Computed values

orthorhombic LiCaBi (Pnma) by mBEEF (remark: doubtful: it includes the strain energy of another functional's geometry) -> formation energy per atom -0.87 eV per atom
tetragonal SrCaMg6 (P4/mmm) by LAK (remark: doubtful: it includes the strain energy of another functional's geometry) -> formation energy per atom -0.02 eV per atom